Computed values

We ran harmonic transition-state theory on r2SCAN+rVV10//rev-vdW-DF2 on CHCHCHCCHCH* → CHCHCHC* + C<sub>2</sub>H<sub>2</sub>* on Ru(10-11) (remark: the same calculation in rev-vdW-DF2 missed its lab check on barriers) and found that its log10(k<sub>f</sub>/s⁻¹) at 200 °C is 4.4, its log10(k<sub>f</sub>/s⁻¹) at 300 °C is 5.9, its log10(k<sub>f</sub>/s⁻¹) at 400 °C is 7.0 and its base-10 logarithm of the per-site reverse rate constant in s⁻¹ at 300 °C and unit coverages is -0.9.
When CH<sub>3</sub>CHC* dissociation to CH<sub>2</sub>CHC* + H* at the (211) surface of iridium is calculated with harmonic transition-state theory on RPBE//rev-vdW-DF2, the log10(k<sub>f</sub>/s⁻¹) at 200 °C is 5.4, the log10(k<sub>f</sub>/s⁻¹) at 300 °C is 6.6, the log10(k<sub>f</sub>/s⁻¹) at 400 °C is 7.5 and the base-10 logarithm of the per-site reverse rate constant in s⁻¹ at 300 °C and unit coverages is 4.3.
We ran harmonic transition-state theory on RPBE//rev-vdW-DF2 on AlH<sub>2</sub>F_ads → AlHF_ads + H_ads on aluminum-terminated Al<sub>3</sub>Ti(110) and found that its log10(k<sub>f</sub>/s⁻¹) at 200 °C is 9.7, its log10(k<sub>f</sub>/s⁻¹) at 300 °C is 10.4, its log10(k<sub>f</sub>/s⁻¹) at 400 °C is 10.8, its base-10 logarithm of the per-site reverse rate constant in s⁻¹ at 300 °C and unit coverages is 11.0 and its log10 of the reactive sticking probability at 300 °C is 0.0.
We ran harmonic transition-state theory on optB88-vdW//rev-vdW-DF2 on H loss from adsorbed Mo(NH<sub>2</sub>)(OH) to give MoO(NH<sub>2</sub>)* and H* on β-Mo<sub>2</sub>N(001) with Mo/N termination (remark: the same calculation in rev-vdW-DF2 missed its lab check on barriers; the program warned about an electronic state) and found that its log10(k<sub>f</sub>/s⁻¹) at 200 °C is 5.5, its log10(k<sub>f</sub>/s⁻¹) at 300 °C is 6.8 and its log10(k<sub>f</sub>/s⁻¹) at 400 °C is 7.8.
When the elementary step cyclo[C(CHCH<sub>3</sub>)CHCHCHCHCH]* → cyclo[C(CHCH<sub>2</sub>)CHCHCHCHCH]* + H* on the Mo(111) surface is calculated with harmonic transition-state theory on optB88-vdW//rev-vdW-DF2 (remark: the same calculation in rev-vdW-DF2 missed its lab check on barriers), the log10(k<sub>f</sub>/s⁻¹) at 200 °C is 10.0, the log10(k<sub>f</sub>/s⁻¹) at 300 °C is 10.5, the log10(k<sub>f</sub>/s⁻¹) at 400 °C is 11.0 and the base-10 logarithm of the per-site reverse rate constant in s⁻¹ at 300 °C and unit coverages is 6.2.
We ran harmonic transition-state theory on RPBE//rev-vdW-DF2 on the reaction AlH2(N(CH3)2)* → AlH2* + N(CH3)2* on Al-terminated θ-CuAl2(001) and found that its log10(k<sub>f</sub>/s⁻¹) at 200 °C is 5.4, its log10(k<sub>f</sub>/s⁻¹) at 300 °C is 6.9, its log10(k<sub>f</sub>/s⁻¹) at 400 °C is 7.9, its base-10 logarithm of the per-site reverse rate constant in s⁻¹ at 300 °C and unit coverages is 9.9 and its log10 of the reactive sticking probability at 300 °C is -0.1.
We ran harmonic transition-state theory on optB88-vdW//rev-vdW-DF2 on the elementary step Al(C<sub>2</sub>H<sub>5</sub>)F<sub>2</sub>* → Al(C<sub>2</sub>H<sub>5</sub>)F* + F* at the Al/Ir-terminated (110) surface of IrAl (remark: the same calculation in rev-vdW-DF2 missed its lab check on barriers) and found that its log10(k<sub>f</sub>/s⁻¹) at 200 °C is 5.8, its log10(k<sub>f</sub>/s⁻¹) at 300 °C is 7.1, its log10(k<sub>f</sub>/s⁻¹) at 400 °C is 8.0, its base-10 logarithm of the per-site reverse rate constant in s⁻¹ at 300 °C and unit coverages is 12.3 and its log10 of the reactive sticking probability at 300 °C is 0.0.
When SiF<sub>3</sub>N(CH<sub>3</sub>)<sub>2</sub>_ads → SiF<sub>2</sub>N(CH<sub>3</sub>)<sub>2</sub>_ads + F_ads on silicon-terminated NbSi<sub>2</sub>(10-12) is calculated with harmonic transition-state theory on r2SCAN+rVV10//rev-vdW-DF2 (remark: the same calculation in rev-vdW-DF2 missed its lab check on barriers; the saddle has no imaginary mode on a rigid slab; the surface itself rearranges; DFT didn't follow the whole path), the log10(k<sub>f</sub>/s⁻¹) at 200 °C is 4.8, the log10(k<sub>f</sub>/s⁻¹) at 300 °C is 5.9, the log10(k<sub>f</sub>/s⁻¹) at 400 °C is 6.7, the base-10 logarithm of the per-site reverse rate constant in s⁻¹ at 300 °C and unit coverages is -0.7 and the log10 of the reactive sticking probability at 300 °C is -6.5.
When the reaction SiH3N(C(CH3)(NCH(CH3)2))(CH(CH3)2)* → SiH2N(C(CH3)(NCH(CH3)2))(CH(CH3)2)* + H* on Co/Si-terminated CoSi(100) is calculated with harmonic transition-state theory on optB88-vdW//rev-vdW-DF2 (remark: the same calculation in rev-vdW-DF2 missed its lab check on barriers; it probably has a faster way to split), the log10(k<sub>f</sub>/s⁻¹) at 200 °C is 8.6, the log10(k<sub>f</sub>/s⁻¹) at 300 °C is 9.5, the log10(k<sub>f</sub>/s⁻¹) at 400 °C is 10.1, the base-10 logarithm of the per-site reverse rate constant in s⁻¹ at 300 °C and unit coverages is 7.4 and the log10 of the reactive sticking probability at 300 °C is 0.0.
When the reaction TaCl* → Ta* + Cl* on N-terminated ε-TaN(10-11) is calculated with harmonic transition-state theory on RPBE//rev-vdW-DF2, the log10(k<sub>f</sub>/s⁻¹) at 200 °C is 2.5, the log10(k<sub>f</sub>/s⁻¹) at 300 °C is 4.2, the log10(k<sub>f</sub>/s⁻¹) at 400 °C is 5.4 and the base-10 logarithm of the per-site reverse rate constant in s⁻¹ at 300 °C and unit coverages is 11.3.
When decomposition of adsorbed Ni(CO)<sub>2</sub> to adsorbed Ni(CO) and adsorbed CO on Al/Ni-terminated NiAl(110) is calculated with harmonic transition-state theory on RPBE//rev-vdW-DF2, the log10(k<sub>f</sub>/s⁻¹) at 200 °C is 7.9, the log10(k<sub>f</sub>/s⁻¹) at 300 °C is 8.8, the log10(k<sub>f</sub>/s⁻¹) at 400 °C is 9.4 and the base-10 logarithm of the per-site reverse rate constant in s⁻¹ at 300 °C and unit coverages is 10.8.
We ran harmonic transition-state theory on r2SCAN+rVV10//rev-vdW-DF2 on OC(O)CC(O)CF<sub>2</sub>O* dissociation to OC(O)CC(O)CFO* + F* at the (111) surface of copper (remark: the same calculation in rev-vdW-DF2 missed its lab check on barriers) and found that its log10(k<sub>f</sub>/s⁻¹) at 200 °C is 11.2, its log10(k<sub>f</sub>/s⁻¹) at 300 °C is 11.5, its log10(k<sub>f</sub>/s⁻¹) at 400 °C is 11.6 and its base-10 logarithm of the per-site reverse rate constant in s⁻¹ at 300 °C and unit coverages is 6.1.
When the reaction PO* → O* + P* on Al/Co-terminated CoAl(110) is calculated with harmonic transition-state theory on optB88-vdW//rev-vdW-DF2 (remark: the same calculation in rev-vdW-DF2 missed its lab check on barriers), the log10(k<sub>f</sub>/s⁻¹) at 200 °C is 11.5, the log10(k<sub>f</sub>/s⁻¹) at 300 °C is 11.6, the log10(k<sub>f</sub>/s⁻¹) at 400 °C is 11.8 and the base-10 logarithm of the per-site reverse rate constant in s⁻¹ at 300 °C and unit coverages is 6.5.
We ran harmonic transition-state theory on r2SCAN+rVV10//rev-vdW-DF2 on the reaction C2* → 2 C* on Hf/N-terminated HfN(100) (remark: the same calculation in rev-vdW-DF2 missed its lab check on barriers; the program warned about an electronic state) and found that its log10(k<sub>f</sub>/s⁻¹) at 200 °C is -18.8, its log10(k<sub>f</sub>/s⁻¹) at 300 °C is -13.3, its log10(k<sub>f</sub>/s⁻¹) at 400 °C is -9.5 and its base-10 logarithm of the per-site reverse rate constant in s⁻¹ at 300 °C and unit coverages is -1.7.
When SiH<sub>2</sub>I* dissociation to SiH<sub>2</sub>* + I* on Ni-terminated δ-Ni<sub>2</sub>Si(100) (cell axes ordered b < a < c) is calculated with harmonic transition-state theory on rev-vdW-DF2 (remark: this method missed its lab check on barriers; a pose with a barely broken bond is lower), the log10(k<sub>f</sub>/s⁻¹) at 200 °C is 8.7, the log10(k<sub>f</sub>/s⁻¹) at 300 °C is 9.5 and the log10(k<sub>f</sub>/s⁻¹) at 400 °C is 10.0.
We ran harmonic transition-state theory on optB88-vdW//rev-vdW-DF2 on SiI<sub>3</sub>CH<sub>2</sub>CHCH<sub>2</sub>_ads → SiI<sub>2</sub>CH<sub>2</sub>CHCH<sub>2</sub>_ads + I_ads on silicon-terminated NiSi<sub>2</sub>(111) (remark: the same calculation in rev-vdW-DF2 missed its lab check on barriers) and found that its log10(k<sub>f</sub>/s⁻¹) at 200 °C is 7.0, its log10(k<sub>f</sub>/s⁻¹) at 300 °C is 8.1, its log10(k<sub>f</sub>/s⁻¹) at 400 °C is 8.8, its base-10 logarithm of the per-site reverse rate constant in s⁻¹ at 300 °C and unit coverages is -2.2 and its log10 of the reactive sticking probability at 300 °C is -0.3.